Simulation summary

a-SiO<sub>2</sub> slab with 4.1 surface OH per nm², reaction C3H9OSi* + H* → C3H10OSi at a full inhibitor layer of (dimethylamino)trimethylsilane (bound by SiMe3(NMe2) + H* → SiC3H9* + C2H7N; 2.8 per nm²), in-plane cell area 1.45 nm² / optB88-vdW//r2SCAN+rVV10 (remark: r2SCAN+rVV10 missed its lab check on layers' densities and losses; one patch of a glass that a learned potential made; the slab has a lower form) / heat of reaction at the DFT energy level (ΔE), to adsorbed products 1.36 eV / ΔE<sub>rxn</sub> to the separated products 2.21 eV / byproduct desorption energy, E<sub>des</sub> 0.84 eV
the reaction H2O* + O* → 2 OH* on Mo/Si-terminated tetragonal MoSi2(110) / optB88-vdW//rev-vdW-DF2 (remark: not checked against measurements) / ΔE<sub>rxn</sub> (species adsorbed separately) 0.00 eV
a-HfO<sub>2</sub> slab with 6.7 surface OH per nm², reaction O-H* + Ru(EtCp)2 → O-Ru(EtCp)* + EtCpH (Ru(EtCp)2 = bis(ethylcyclopentadienyl)ruthenium) at a full inhibitor layer of trimethoxy(propyl)silane (bound by Si(nPr)(OMe)3 + H* → SiC5H13O2* + CH4O; 2.5 per nm²), less one molecule per cell,, in-plane cell area 1.19 nm² / optB88-vdW//r2SCAN+rVV10 (remark: not checked against measurements; a surface atom is drawn up, over an unknown barrier; one patch of a glass that a learned potential made) / ΔE<sub>r</sub> for forming the adsorbed products from the non-interacting reactants 1.11 eV
bare W(110), reaction MoCl5 → MoCl5* (between the inhibitors) at a full inhibitor layer of butylamine (bound by BuNH2 → C4H10N* + ½ H2; 6.1 per nm²), less one molecule per cell,, 1.48 nm² cell / r2SCAN+rVV10 (remark: not checked against measurements) / ΔE<sub>r</sub> for forming the adsorbed products from the non-interacting reactants -3.14 eV
clean Si(001)-2×1, calculated in a cell of four dimers, reaction SiH2Cl2(g) → SiH2Cl* + Cl* (dissociative adsorption; the two halves go to facing atoms of two dimer rows) at whichever two nearby dimer atoms give the lowest path (bare Si and bare Si), in-plane supercell area 1.18 nm² / r2SCAN+rVV10 (remark: not checked against measurements; a state with two lone dangling bonds may have a lower, spin-polarized form; its electronic state is in doubt) / reaction energy relative to the separated reactants -2.09 eV
the reaction OSiO* → SiO* + O* on Si-terminated Mo3Si(110) / optB88-vdW//rev-vdW-DF2 (remark: not checked against measurements) / ΔE<sub>rxn</sub> (species adsorbed separately) 0.59 eV
elementary step NH<sub>2</sub>* → NH* + H* on the Si-terminated (011) surface of IrSi (axes b < a < c) / r2SCAN+rVV10//rev-vdW-DF2 (remark: not checked against measurements) / ΔE<sub>rxn</sub> (species adsorbed separately) 0.96 eV
H transfer from H<sub>2</sub>O* to hfac* to form Hhfac* and OH* on the Ru(0001) surface, Hhfac: hexafluoroacetylacetone (enol), hfac: hexafluoroacetylacetonate / optB88-vdW//rev-vdW-DF2 (remark: not checked against measurements) / ΔE<sub>rxn</sub> (species adsorbed separately) -0.06 eV
loss of one Cl atom from adsorbed TiH(NH<sub>2</sub>)Cl to the N/Ti-terminated TiN(100) surface, leaving TiH(NH<sub>2</sub>)* and Cl* / RPBE//rev-vdW-DF2 (remark: this method puts whole depositions too far uphill) / ΔE<sub>rxn</sub> (species adsorbed separately) 1.01 eV
(001)-(2×1) surface of Ge, clean away from the reaction site, reaction H* + H* → H2(g) (recombinative desorption) at the two atoms of one dimer (Ge-H and Si-H), in-plane supercell area 2.56 nm² / RPBE//r2SCAN+rVV10 (remark: not checked against measurements; other bonds change too; the surface rearranged as it relaxed) / ΔE<sub>rxn</sub> (separated products) 1.06 eV / pre-desorption reaction energy (to adsorbed products) 1.09 eV / E<sub>des</sub> (product) -0.03 eV
amorphous Si3N4 with 4.3 NH2 and 4.3 NH per nm², reaction NH2* + triazole → C2H2N3* + NH3 (triazole = 1,2,4-triazole), 1.16 nm² cell / HSE06-D3(BJ)//r2SCAN+rVV10 (remark: not checked against measurements; its edge-sharing tetrahedra may be unusually reactive; one patch of a glass that a learned potential made; the slab has a lower form) / ΔE<sub>r</sub> for forming the adsorbed products from the non-interacting reactants -0.80 eV / reaction energy from the separated reactants to the separated products -0.33 eV / byproduct desorption energy, E<sub>des</sub> 0.46 eV
the reaction MoO2(NH3)Br2* → MoO2Br2* + NH3* on Mo/N-terminated β-Mo2N(001) / optB88-vdW//rev-vdW-DF2 (remark: this method puts whole depositions too far uphill; the program warned about an electronic state) / ΔE<sub>rxn</sub> (species adsorbed separately) -0.17 eV